Relaxed structures from a DFT study of interstitial H in amorphous In-Sn oxide (In:Sn = 5:1)

They can include metastable forms and reference structures, such as a clean host or a free molecule. Learned potentials proposed many of the starting structures, and made any amorphous part.

A periodic cell (HIn50O95Sn10, charge -1), relaxed in HSE06:
156
Lattice="12.6309 0 0 0 12.6309 0 0 0 12.6309" pbc="T T T"
In 8.35 1.733 0.017
In 6.704 4.764 0.051
In 4.663 7.766 0.063
In 10.056 11.395 0.066
In 4.805 1.516 0.23
O 2.674 1.023 0.263
O 8.321 10.291 0.42
O 6.631 0.596 0.554
O 1.714 4.038 0.715
O 4.461 11.25 0.72
O 8.134 3.545 0.94
In 6.505 11.116 0.965
In 8.271 8.227 1.137
O 10.385 8.399 1.093
O 2.803 8.736 1.06
O 6.156 8.738 1.123
O 11.817 11.389 1.069
O 7.529 6.239 1.34
O 9.646 0.647 1.391
In 3.742 4.239 1.544
In 11.389 1.817 1.601
In 9.437 5.094 1.575
O 4.319 6.334 1.586
O 0.537 6.351 1.588
O 4.179 2.308 2.136
O 11.129 3.796 2.12
H 5.844 4.009 2.055
O 1.531 11.736 2.072
In 2.416 7.045 2.192
In 2.591 1.018 2.404
In 3.408 10.35 2.374
In 0.51 4.335 2.599
In 11.676 7.635 2.578
O 0.744 2.075 2.726
Sn 12.307 11.11 2.936
O 10.325 6.297 2.998
In 5.947 7.439 2.96
O 0.158 9.237 3.135
O 7.349 11.524 3.125
O 2.505 4.845 3.22
O 7.964 8.25 3.262
O 3.965 12.259 3.329
In 9.058 0.37 3.495
In 6.725 3.877 3.526
O 8.573 4.776 3.586
O 4.98 9.178 3.594
O 10.296 11.222 3.571
O 10.929 1.565 3.779
O 7.973 2.122 3.836
O 5.37 5.731 4.048
O 2.832 7.418 4.152
In 10.07 3.552 4.332
In 8.712 9.955 4.256
O 2.485 10.057 4.319
O 0.062 6.785 4.422
In 5.867 12.291 4.377
O 0.274 12.219 4.496
In 9.012 6.704 4.564
Sn 0.197 1.727 4.672
O 12.401 3.8 4.657
O 2.27 1.465 4.893
Sn 3.422 5.609 4.892
In 1.157 8.512 4.98
O 10.123 8.512 5.015
In 2.658 11.963 5.053
O 5.596 1.453 5.356
In 4.237 9.015 5.512
O 8.15 0.168 5.61
O 6.982 3.941 5.589
O 4.602 11.293 5.743
O 10.276 5.426 5.824
O 7.307 7.04 5.773
Sn 12.399 5.481 5.942
Sn 7.522 2.068 5.956
O 4.227 4.171 6.02
O 9.511 2.646 6.091
O 7.803 10.207 6.075
O 1.806 5.599 6.207
In 3.744 2.234 6.291
O 4.363 6.825 6.299
O 12.628 9.666 6.254
In 6.037 5.517 6.433
O 12.262 1.229 6.548
In 12.174 11.717 6.462
O 2.497 8.715 6.776
Sn 10.866 8.776 6.862
O 10.405 10.813 7.01
O 1.873 11.941 6.952
O 12.074 7.073 7.207
In 7.398 8.56 7.206
O 5.386 9.272 7.314
In 8.545 11.773 7.409
O 11.996 4.236 7.524
In 10.749 2.425 7.671
In 2.709 6.812 7.72
O 9.292 7.741 7.661
In 4.924 11.683 7.72
O 4.185 0.976 7.867
O 7.266 2.176 7.914
O 2.116 2.605 7.865
In 9.69 5.67 7.86
In 1.696 10.181 8.139
O 7.359 5.458 8.289
In 1.135 0.804 8.434
O 6.76 12.052 8.458
O 9.945 0.598 8.612
O 0.07 11.559 8.588
O 11.561 8.971 8.808
O 9.532 3.818 8.949
In 0.875 3.889 8.981
O 1.321 5.917 9.046
O 4.243 6.74 9.112
O 8.868 10.525 9.141
O 3.687 10.697 9.103
Sn 12.522 7.292 9.238
In 4.75 8.763 9.223
O 12.112 2.029 9.323
Sn 7.312 3.536 9.311
O 1.615 8.513 9.361
O 6.891 8.511 9.404
O 5.247 3.745 9.475
In 10.931 10.792 9.485
In 3.822 2.09 9.567
O 10.764 6.315 9.725
In 7.249 6.612 10.141
O 2.037 1.034 10.281
In 6.921 0.174 10.355
Sn 10.655 1.065 10.444
O 2.631 3.704 10.445
In 4.064 5.21 10.585
O 7.301 2.148 10.784
In 10.421 4.445 10.845
Sn 8.089 9.729 10.771
O 4.809 0.574 10.876
O 7.931 4.801 10.884
O 12.613 4.19 10.983
O 11.572 12.065 11.086
O 4.116 9.066 11.178
O 10.174 9.743 11.237
O 6.489 10.871 11.18
O 8.969 0.047 11.315
In 3.926 11.275 11.269
O 0.051 7.542 11.355
O 5.664 6.298 11.509
O 8.359 7.844 11.513
In 1.986 8.64 11.481
O 1.894 10.729 11.553
O 10.158 2.531 11.656
In 1.48 2.502 11.808
O 2.71 6.582 11.822
In 10.567 7.695 11.757
In 0.84 5.658 12.166
O 4.862 3.713 12.423
O 10.482 5.712 12.476
O 12.554 1.386 12.612
In 0.863 12.151 12.563

A periodic cell (HIn50O95Sn10, charge -1), relaxed in r2SCAN:
156
Lattice="12.6309 0 0 0 12.6309 0 0 0 12.6309" pbc="T T T"
In 4.693 7.9 0.012
In 8.43 1.773 0.087
In 10.05 11.468 0.081
In 5.124 1.768 0.256
O 8.312 10.394 0.33
H 2.515 4.49 0.402
O 4.309 11.418 0.5
In 6.381 11.157 0.621
O 6.757 0.616 0.703
O 3.068 1.838 0.679
O 0.284 3.938 0.898
O 7.949 3.585 0.997
O 2.838 8.771 0.977
O 6.141 8.992 0.976
O 11.854 11.117 0.951
In 8.16 8.364 1.092
O 10.256 8.424 1.15
O 9.874 0.726 1.348
In 11.563 2.159 1.273
O 7.431 6.344 1.326
O 4.423 6.457 1.525
In 3.862 4.325 1.608
In 9.314 5.116 1.626
O 0.434 6.663 1.581
O 1.59 11.741 1.88
In 2.42 7.057 2.085
In 3.444 10.396 2.224
O 5.111 2.843 2.317
O 10.704 3.655 2.397
In 2.534 0.991 2.459
O 0.578 1.751 2.662
In 12.605 4.872 2.792
In 11.46 7.86 2.754
Sn 12.382 11.169 2.841
O 10.504 6.127 3.016
In 5.985 7.272 2.979
O 2.371 4.883 3.088
O 0.207 9.283 3.149
O 7.52 11.536 3.144
O 7.992 8.196 3.226
O 4.039 12.321 3.22
In 9.179 0.378 3.439
In 6.58 3.67 3.532
O 5.078 9.079 3.496
O 10.384 11.198 3.463
O 8.334 4.864 3.571
O 5.26 5.448 3.825
O 8.034 2.114 3.869
O 2.865 7.385 4.076
In 8.742 9.962 4.141
O 10.829 1.508 4.156
O 2.578 10.046 4.194
In 5.99 12.286 4.325
In 9.806 3.442 4.36
O 0.086 6.668 4.357
O 0.39 12.166 4.46
Sn 0.151 1.713 4.62
In 8.986 6.655 4.565
O 12.478 3.781 4.654
O 2.319 1.469 4.769
Sn 3.347 5.509 4.799
O 10.248 8.457 4.797
In 1.221 8.481 4.894
In 2.718 11.936 4.994
O 5.594 1.429 5.337
In 4.283 8.951 5.39
O 8.11 0.155 5.637
O 6.936 3.861 5.642
O 7.151 6.984 5.622
O 4.672 11.259 5.623
O 10.258 5.345 5.752
Sn 12.4 5.4 5.948
O 4.169 4.109 5.995
O 7.853 10.127 5.987
Sn 7.465 2.007 6.1
O 1.799 5.543 6.177
O 4.357 6.74 6.179
O 0.071 9.607 6.227
In 3.73 2.165 6.293
O 9.365 2.759 6.289
In 12.241 11.697 6.4
In 5.975 5.428 6.469
O 12.384 1.201 6.566
O 2.553 8.67 6.669
Sn 10.89 8.738 6.753
O 10.444 10.776 6.828
O 1.934 11.903 6.903
O 12.068 7.024 7.135
In 7.361 8.488 7.093
O 5.37 9.236 7.239
In 8.592 11.675 7.331
O 9.282 7.637 7.382
O 11.948 4.189 7.545
In 10.827 2.317 7.62
In 4.961 11.621 7.618
In 2.719 6.777 7.666
In 9.704 5.539 7.802
O 4.254 0.93 7.869
O 2.171 2.511 7.972
In 1.708 10.094 8.034
O 7.159 2.053 8.087
O 7.401 5.437 8.245
O 6.803 11.955 8.381
In 1.253 0.674 8.53
O 0.107 11.489 8.547
O 10 0.544 8.594
O 11.509 8.913 8.728
O 9.523 3.693 9.008
In 0.87 3.825 9.014
O 1.317 5.857 8.96
O 8.961 10.474 9.044
O 3.674 10.685 8.993
O 4.262 6.708 9.059
Sn 12.485 7.224 9.184
O 1.611 8.419 9.25
In 4.754 8.764 9.185
O 12.212 1.948 9.335
Sn 7.324 3.562 9.349
O 6.927 8.555 9.303
O 5.245 3.808 9.467
In 10.994 10.759 9.466
In 3.889 2.07 9.592
O 10.672 6.292 9.635
In 7.261 6.669 10.059
In 6.987 0.309 10.172
O 2.334 0.599 10.345
Sn 10.674 1.112 10.427
O 2.618 3.582 10.502
In 3.987 5.237 10.63
Sn 8.121 9.787 10.699
In 10.39 4.486 10.836
O 4.968 0.721 10.92
O 7.335 2.242 10.892
O 12.559 4.294 10.87
O 8.004 4.897 10.869
O 6.542 10.972 11.036
In 3.681 11.533 11.038
O 4.079 9.114 11.094
O 11.558 12.083 11.062
O 10.196 9.78 11.223
O 8.985 0.138 11.268
O 12.575 7.572 11.271
O 5.652 6.415 11.419
In 1.978 8.569 11.395
O 1.76 10.623 11.37
O 8.339 7.893 11.484
O 10.3 2.557 11.79
O 2.535 6.536 11.816
In 10.522 7.754 11.804
In 1.571 2.837 12.161
In 0.511 5.722 12.291
O 4.952 3.862 12.359
In 0.718 12.009 12.373
O 0.193 1.343 12.453
O 10.488 5.734 12.523
In 6.718 4.91 12.586

A periodic cell (HIn50O95Sn10, charge -1), relaxed in HSE06:
156
Lattice="12.6309 0 0 0 12.6309 0 0 0 12.6309" pbc="T T T"
In 8.44 1.766 0.04
In 4.742 7.873 0.022
In 10.039 11.431 0.044
In 5.147 1.761 0.259
O 8.329 10.338 0.364
H 2.543 4.671 0.518
O 6.77 0.595 0.618
O 0.447 3.748 0.623
O 3.109 1.857 0.714
O 4.431 11.288 0.667
O 8.038 3.575 0.937
In 6.491 11.12 0.928
O 2.831 8.741 0.987
O 11.791 11.036 0.985
In 8.265 8.277 1.11
O 10.355 8.357 1.054
O 6.199 8.875 1.063
In 11.531 2.13 1.22
O 9.855 0.718 1.33
O 7.456 6.301 1.327
In 3.904 4.29 1.549
O 4.445 6.449 1.534
In 9.365 5.113 1.605
O 0.527 6.38 1.579
O 1.513 11.727 1.929
In 2.456 7 2.054
O 5.202 2.901 2.289
O 10.898 3.758 2.324
In 3.425 10.338 2.311
In 2.471 0.959 2.438
In 0.392 4.401 2.649
In 11.645 7.645 2.562
O 0.675 2.02 2.72
In 5.964 7.364 2.924
Sn 12.296 11.105 2.879
O 10.276 6.314 2.991
O 0.149 9.236 3.127
O 7.383 11.543 3.091
O 2.473 4.763 3.155
O 7.942 8.258 3.228
O 3.958 12.337 3.261
In 9.157 0.402 3.427
In 6.619 3.741 3.51
O 4.993 9.126 3.521
O 10.298 11.216 3.49
O 8.398 4.811 3.556
O 8.037 2.116 3.835
O 5.31 5.552 3.877
O 10.873 1.546 3.981
O 2.812 7.368 4.041
In 8.703 9.966 4.197
O 2.516 10.06 4.245
In 9.893 3.479 4.294
O 0.025 6.766 4.382
O 0.306 12.182 4.446
In 5.925 12.319 4.355
In 8.967 6.696 4.55
Sn 0.138 1.717 4.651
O 12.475 3.795 4.655
O 2.276 1.45 4.839
Sn 3.376 5.548 4.811
In 1.171 8.485 4.904
O 10.108 8.519 4.962
In 2.674 11.95 5.032
O 5.583 1.453 5.348
In 4.248 8.982 5.429
O 8.095 0.163 5.609
O 6.928 3.889 5.595
O 7.209 7.023 5.684
O 4.628 11.298 5.669
O 10.237 5.393 5.767
Sn 12.369 5.452 5.895
Sn 7.497 2.047 6.013
O 4.169 4.154 6.021
O 7.811 10.2 6.028
O 1.781 5.601 6.135
O 9.426 2.715 6.17
O 4.358 6.789 6.173
O 0.02 9.636 6.223
In 3.724 2.208 6.294
In 5.997 5.471 6.416
In 12.22 11.702 6.442
O 12.307 1.199 6.556
O 2.516 8.697 6.692
Sn 10.865 8.755 6.808
O 1.89 11.917 6.936
O 10.434 10.81 6.99
In 7.372 8.54 7.119
O 12.011 7.021 7.172
O 5.367 9.255 7.236
In 8.549 11.746 7.368
O 11.972 4.207 7.485
In 10.787 2.393 7.625
In 2.717 6.792 7.634
O 9.257 7.717 7.558
In 4.933 11.674 7.658
In 9.695 5.637 7.807
O 4.18 0.959 7.879
O 2.13 2.55 7.941
O 7.178 2.135 7.97
In 1.7 10.132 8.081
O 7.349 5.448 8.235
O 6.758 12.035 8.427
In 1.189 0.745 8.539
O 9.928 0.613 8.575
O 0.102 11.528 8.598
O 11.564 8.937 8.749
O 9.518 3.776 8.942
In 0.869 3.885 8.946
O 1.334 5.909 8.925
O 4.246 6.721 9.036
O 8.87 10.56 9.12
O 3.706 10.698 9.05
Sn 12.497 7.233 9.204
In 4.743 8.749 9.152
O 12.145 1.964 9.324
Sn 7.301 3.555 9.298
O 1.61 8.472 9.289
O 6.892 8.559 9.326
In 10.932 10.746 9.436
O 5.23 3.773 9.465
In 3.859 2.097 9.595
O 10.657 6.373 9.677
In 7.252 6.661 10.039
In 6.946 0.231 10.29
O 2.157 0.955 10.41
Sn 10.643 1.066 10.392
O 2.606 3.685 10.511
In 4.024 5.246 10.6
O 12.488 4.391 10.704
Sn 8.077 9.758 10.741
O 7.344 2.196 10.818
In 10.379 4.479 10.796
O 7.969 4.865 10.815
O 4.878 0.648 10.944
O 11.532 12.044 11.05
O 4.136 9.073 11.104
O 6.487 10.927 11.142
O 10.159 9.74 11.193
In 3.977 11.297 11.201
O 8.979 0.109 11.28
O 0 7.524 11.297
O 5.664 6.392 11.415
In 2.002 8.567 11.395
O 1.933 10.66 11.435
O 8.312 7.869 11.478
O 10.325 2.518 11.741
In 10.527 7.685 11.709
O 2.603 6.558 11.764
In 1.615 2.473 11.928
In 0.691 5.593 12.172
O 5.021 3.821 12.331
In 0.677 11.842 12.421
O 10.408 5.694 12.473
O 0.195 1.149 12.61
In 6.768 4.891 12.57

A periodic cell (HIn50O95Sn10, charge -1), relaxed in r2SCAN:
156
Lattice="12.6309 0 0 0 12.6309 0 0 0 12.6309" pbc="T T T"
O 0.008 1.491 0.033
In 6.698 5.082 0.033
In 4.641 7.833 0.054
In 9.886 11.507 0.133
In 8.156 1.795 0.193
O 4.053 11.586 0.245
O 8.111 10.437 0.353
In 6.099 11.156 0.631
O 6.226 0.842 0.656
O 3.385 1.966 0.669
O 1.68 4.146 0.702
O 2.809 8.718 1.005
O 6.032 8.928 1.147
O 7.771 3.64 1.185
In 8.17 8.434 1.177
O 10.317 8.582 1.2
O 11.625 11.689 1.202
O 9.525 0.726 1.457
O 7.475 6.39 1.453
In 11.389 1.776 1.625
In 3.705 4.112 1.554
In 9.374 5.142 1.637
O 4.413 6.333 1.578
O 0.506 6.459 1.565
O 1.519 11.811 1.737
In 3.181 10.546 1.964
O 10.985 3.766 2.062
In 4.518 0.932 2.174
H 1.535 1.92 2.229
In 2.465 7.023 2.177
In 0.362 4.495 2.546
O 0.74 2.288 2.64
In 11.649 7.731 2.636
O 5.061 11.577 2.594
O 5.019 2.922 2.777
Sn 12.557 11.241 2.883
O 10.444 6.221 3.023
O 0.249 9.308 2.996
In 6.045 7.335 3.073
O 2.458 4.896 3.161
O 8.117 8.244 3.279
O 7.948 11.408 3.28
In 6.832 3.712 3.364
In 9.306 0.352 3.636
O 8.51 4.831 3.676
O 11.134 1.583 3.846
O 8.32 2.182 3.9
O 3.415 1.005 4.018
O 5.438 5.536 4.017
O 5.562 9.096 4.039
O 2.586 10.166 4.001
O 10.75 11.297 4.014
O 2.983 7.447 4.13
In 9.03 9.919 4.245
In 10.115 3.543 4.307
O 0.145 6.916 4.396
In 6.173 11.245 4.433
O 12.276 4.032 4.539
O 0.57 12.274 4.5
In 9.064 6.724 4.556
Sn 0.474 1.916 4.861
Sn 3.362 5.534 4.89
In 1.22 8.659 4.852
O 10.314 8.474 4.989
In 2.656 11.984 5.03
O 6.26 0.715 5.193
In 4.629 2.133 5.35
O 6.544 3.443 5.534
In 4.255 8.854 5.556
O 7.29 6.902 5.696
O 4.497 11.116 5.704
O 10.318 5.583 5.818
O 9.055 0.321 5.877
Sn 12.395 5.562 5.902
O 7.708 10.234 5.902
Sn 7.757 1.895 5.999
O 4.033 4.003 5.965
In 11.691 11.757 6.027
O 1.773 5.611 6.227
O 0.008 9.801 6.223
O 9.403 3.096 6.262
In 6.028 5.338 6.275
O 4.35 6.66 6.317
O 2.457 8.71 6.643
O 12.111 1.062 6.681
Sn 10.918 8.73 6.915
In 7.357 8.489 7.072
O 10.29 10.668 7.107
O 2.197 12.038 7.091
O 12.184 7.129 7.219
O 4.349 1.335 7.261
O 5.399 9.084 7.314
In 8.432 11.664 7.383
O 11.88 4.254 7.508
O 9.256 7.721 7.576
In 4.58 11.952 7.594
In 10.682 2.312 7.668
In 9.715 5.528 7.816
In 2.65 6.842 7.753
O 7.298 2.039 8.025
In 1.553 10.172 7.955
O 1.877 2.471 8.152
O 7.459 5.404 8.212
O 6.551 11.946 8.222
In 0.935 0.687 8.528
O 0.017 11.489 8.577
O 9.796 0.626 8.726
In 3.852 2.463 8.88
O 11.459 8.938 8.901
O 3.602 10.725 9.012
O 9.499 3.688 9.087
In 0.661 3.869 9.07
O 1.294 5.848 9.134
O 4.188 6.832 9.131
O 1.583 8.449 9.201
Sn 7.354 3.565 9.303
Sn 12.474 7.254 9.268
In 4.797 8.883 9.264
O 8.771 10.797 9.286
O 11.998 2.026 9.44
O 5.303 3.931 9.37
O 6.967 8.597 9.389
In 10.878 10.85 9.481
O 10.697 6.247 9.66
In 6.955 0.231 10.006
In 7.342 6.684 10.044
O 4.681 0.789 10.232
Sn 10.445 1.206 10.528
O 2.788 3.572 10.49
In 4.032 5.318 10.591
O 1.839 0.612 10.744
Sn 8.009 9.808 10.815
O 7.015 2.217 10.898
In 10.361 4.507 10.928
O 7.932 4.865 10.909
In 3.39 11.65 10.913
O 12.531 4.218 11.051
O 6.403 11.031 11.057
O 11.356 12.176 11.148
O 4.068 9.14 11.165
In 1.997 8.611 11.348
O 10.117 9.841 11.29
O 8.746 0.224 11.398
O 5.708 6.496 11.401
O 12.613 7.553 11.35
O 1.54 10.59 11.398
O 8.323 7.908 11.587
O 9.981 2.629 11.848
O 2.696 6.596 11.811
In 5.033 2.011 11.893
In 1.656 2.488 11.928
In 10.534 7.833 11.868
In 0.809 5.705 12.163
In 0.579 12.131 12.337
O 4.907 4.06 12.399
O 10.355 5.829 12.532

A periodic cell (HIn50O95Sn10, charge -1), relaxed in HSE06:
156
Lattice="12.6309 0 0 0 12.6309 0 0 0 12.6309" pbc="T T T"
In 6.708 5.075 0.025
O 0.003 1.491 0.058
In 4.641 7.838 0.056
In 9.879 11.511 0.116
In 8.182 1.808 0.179
O 4.108 11.495 0.24
O 8.128 10.42 0.385
O 6.264 0.839 0.676
O 3.44 1.962 0.735
O 1.695 4.131 0.703
In 6.131 11.15 0.661
O 2.835 8.708 1.019
O 7.8 3.645 1.163
In 8.195 8.411 1.165
O 10.331 8.514 1.174
O 6.044 8.886 1.178
O 11.625 11.613 1.16
O 9.548 0.734 1.444
O 7.486 6.382 1.435
In 11.392 1.799 1.623
In 3.726 4.127 1.553
In 9.383 5.154 1.629
O 4.395 6.322 1.556
O 0.523 6.436 1.559
O 1.513 11.792 1.718
In 3.18 10.554 1.945
O 10.999 3.782 2.051
In 4.575 0.97 2.246
In 2.474 7.02 2.167
H 1.546 1.934 2.255
In 0.383 4.49 2.55
O 0.749 2.305 2.648
In 11.673 7.706 2.608
O 5.063 11.605 2.607
O 5.058 2.962 2.756
Sn 12.557 11.22 2.837
O 10.432 6.242 3.021
In 6.05 7.384 3.047
O 0.227 9.299 3.009
O 2.471 4.903 3.155
O 8.123 8.241 3.269
O 7.923 11.417 3.307
In 6.848 3.733 3.364
In 9.286 0.355 3.612
O 8.534 4.828 3.669
O 11.126 1.579 3.815
O 8.308 2.179 3.873
O 5.455 5.601 4.003
O 2.591 10.173 3.986
O 10.72 11.286 3.959
O 3.444 1.021 4.067
O 2.965 7.454 4.117
O 5.583 9.109 4.083
In 10.123 3.528 4.268
In 8.984 9.918 4.255
O 0.116 6.935 4.417
O 0.55 12.251 4.445
O 12.25 4.066 4.518
In 6.159 11.27 4.457
In 9.08 6.724 4.559
Sn 0.46 1.924 4.846
Sn 3.357 5.558 4.877
In 1.211 8.662 4.852
O 10.26 8.502 5.037
In 2.645 11.982 5.01
O 6.244 0.745 5.21
In 4.627 2.135 5.433
O 6.552 3.471 5.508
In 4.248 8.861 5.563
O 7.339 6.905 5.736
O 4.489 11.132 5.722
O 9.018 0.315 5.845
O 4.046 4.028 5.922
O 10.306 5.615 5.879
Sn 12.382 5.559 5.915
O 7.717 10.266 5.939
In 11.637 11.732 5.904
Sn 7.764 1.918 5.97
O 9.433 3.068 6.197
In 6.028 5.368 6.222
O 1.769 5.632 6.199
O 12.627 9.809 6.22
O 4.346 6.671 6.302
O 2.45 8.71 6.634
O 12.031 0.989 6.68
Sn 10.918 8.745 6.93
O 2.129 12.011 7.035
In 7.355 8.517 7.073
O 10.334 10.702 7.14
O 12.171 7.133 7.22
O 4.31 1.311 7.319
O 5.394 9.088 7.318
In 8.474 11.705 7.413
O 11.957 4.198 7.473
O 9.244 7.787 7.625
In 4.627 11.94 7.608
In 10.666 2.362 7.661
In 2.644 6.831 7.739
In 9.636 5.624 7.836
O 7.271 2.132 7.953
In 1.546 10.165 7.951
O 1.882 2.415 8.239
O 7.409 5.443 8.229
O 6.589 11.998 8.247
In 0.847 0.675 8.32
O 9.707 0.711 8.714
O 0.113 11.463 8.755
O 11.488 8.927 8.898
In 3.842 2.402 8.975
O 9.474 3.766 9.035
O 3.616 10.748 9.016
In 0.663 3.839 9.092
O 1.286 5.827 9.097
O 4.17 6.818 9.122
O 1.586 8.431 9.184
Sn 7.327 3.583 9.286
Sn 12.481 7.231 9.256
In 4.779 8.866 9.252
O 8.814 10.799 9.297
O 11.972 2.005 9.405
O 5.276 3.904 9.396
O 6.949 8.607 9.397
In 10.919 10.812 9.506
O 10.691 6.27 9.648
In 6.954 0.215 10.059
In 7.291 6.694 10.054
O 4.696 0.781 10.294
Sn 10.431 1.194 10.498
O 2.768 3.565 10.535
In 4.025 5.304 10.587
Sn 8.029 9.797 10.801
O 1.914 0.582 10.947
O 7.027 2.209 10.877
In 10.347 4.515 10.891
O 7.894 4.87 10.884
In 3.377 11.623 10.946
O 12.491 4.255 11.02
O 4.062 9.099 11.144
O 6.453 11.017 11.085
O 11.332 12.183 11.143
O 12.611 7.519 11.332
In 1.993 8.583 11.322
O 10.118 9.821 11.296
O 8.748 0.222 11.41
O 5.685 6.485 11.413
O 1.554 10.546 11.455
O 8.317 7.913 11.569
O 9.964 2.631 11.778
O 2.679 6.582 11.791
In 10.536 7.806 11.843
In 5.068 1.997 11.944
In 1.72 2.428 12.009
In 0.824 5.672 12.148
In 0.571 12.124 12.318
O 4.929 4.043 12.407
O 10.302 5.815 12.499

A periodic cell (In50O95Sn10), relaxed in r2SCAN:
155
Lattice="12.6309 0 0 0 12.6309 0 0 0 12.6309" pbc="T T T"
O 0.028 1.453 0.059
In 6.677 5.076 0.092
In 4.65 7.845 0.117
In 9.893 11.519 0.128
In 8.164 1.79 0.209
O 4.047 11.558 0.313
O 8.119 10.458 0.373
O 6.256 0.816 0.722
O 3.414 1.933 0.689
In 6.106 11.193 0.683
O 1.681 4.117 0.755
O 2.797 8.69 1.057
O 7.767 3.636 1.225
In 8.151 8.466 1.237
O 6.026 8.981 1.182
O 11.622 11.612 1.216
O 10.301 8.538 1.264
O 9.529 0.712 1.45
O 7.45 6.41 1.497
In 11.367 1.837 1.579
In 3.69 4.077 1.608
O 4.428 6.327 1.634
O 0.498 6.394 1.643
In 9.337 5.165 1.688
O 1.504 11.721 1.785
In 3.191 10.496 2.036
O 10.963 3.791 2.155
In 2.465 6.982 2.218
In 4.371 0.926 2.284
In 0.409 4.395 2.629
In 11.634 7.662 2.688
O 4.995 11.612 2.689
O 0.734 2.258 2.773
O 4.975 2.885 2.844
Sn 12.534 11.182 2.917
O 10.411 6.178 3.118
In 6.049 7.299 3.135
O 0.214 9.25 3.071
O 2.469 4.874 3.221
O 8.105 8.247 3.343
O 7.922 11.348 3.289
In 6.783 3.683 3.423
In 9.201 0.328 3.62
O 8.427 4.855 3.729
O 10.93 1.57 3.771
O 8.259 2.179 3.942
O 5.501 9.074 4.047
O 5.423 5.504 4.083
O 2.514 10.161 4.056
O 10.775 11.312 4.063
O 3.314 1.054 4.185
O 2.969 7.42 4.18
In 10.028 3.595 4.345
In 9.066 9.918 4.297
O 0.141 6.817 4.451
In 6.163 11.202 4.478
O 0.566 12.36 4.507
Sn 0.118 1.789 4.58
In 9.043 6.731 4.632
O 12.315 3.858 4.716
In 1.213 8.588 4.898
Sn 3.365 5.509 4.951
O 10.344 8.448 5.008
In 2.661 11.949 5.092
O 6.248 0.679 5.261
In 4.64 2.113 5.456
O 6.539 3.419 5.623
In 4.256 8.809 5.617
O 4.488 11.073 5.749
O 7.266 6.901 5.758
O 9.036 0.293 5.873
O 10.316 5.524 5.855
O 7.7 10.208 5.925
O 4.023 3.983 6.043
Sn 12.401 5.51 5.988
Sn 7.755 1.865 6.059
O 0.035 9.794 6.241
In 11.774 11.775 6.165
O 9.412 3.05 6.296
In 6.027 5.322 6.347
O 1.776 5.575 6.295
O 4.348 6.642 6.376
O 12.202 1.24 6.45
O 2.449 8.677 6.692
Sn 10.937 8.727 6.931
In 7.358 8.487 7.138
O 10.287 10.657 7.073
O 2.19 12.023 7.143
O 12.169 7.11 7.267
O 4.366 1.297 7.353
O 5.395 9.079 7.368
In 8.438 11.646 7.394
O 11.887 4.276 7.62
O 9.275 7.718 7.584
In 4.601 11.908 7.636
In 10.758 2.361 7.684
In 2.646 6.822 7.813
In 9.72 5.545 7.877
In 1.54 10.152 7.989
O 7.318 2.006 8.107
O 1.906 2.457 8.186
O 7.475 5.399 8.269
O 6.568 11.921 8.25
O 12.568 11.582 8.421
O 9.905 0.613 8.676
In 1.059 0.663 8.709
O 11.514 8.98 8.902
In 3.877 2.456 8.951
O 9.515 3.674 9.142
O 3.595 10.709 9.051
In 0.714 3.855 9.161
O 1.284 5.854 9.191
O 4.18 6.814 9.192
O 1.578 8.451 9.25
Sn 12.463 7.258 9.322
In 4.79 8.858 9.315
O 8.786 10.769 9.287
O 12.055 2.003 9.441
Sn 7.363 3.565 9.359
O 5.309 3.934 9.426
O 6.969 8.586 9.429
In 10.879 10.863 9.498
O 10.667 6.286 9.723
In 6.936 0.246 10.02
In 7.341 6.683 10.118
O 4.696 0.777 10.296
Sn 10.465 1.208 10.516
O 2.75 3.564 10.537
In 4.019 5.307 10.662
O 1.873 0.58 10.782
Sn 8.007 9.821 10.847
O 7.022 2.222 10.954
In 10.35 4.514 10.981
O 7.933 4.86 10.967
In 3.433 11.593 10.974
O 12.501 4.225 11.099
O 6.4 11.044 11.085
O 11.392 12.18 11.141
O 4.058 9.137 11.214
O 10.124 9.841 11.311
O 8.769 0.231 11.36
O 12.6 7.548 11.403
In 1.986 8.592 11.404
O 1.529 10.58 11.39
O 5.697 6.494 11.46
O 8.311 7.926 11.641
O 10.03 2.603 11.892
O 2.676 6.578 11.878
In 10.517 7.831 11.922
In 5.072 1.976 11.976
In 1.703 2.445 12.034
In 0.785 5.686 12.232
In 0.585 12.081 12.409
O 4.893 4.042 12.451
O 10.34 5.824 12.591
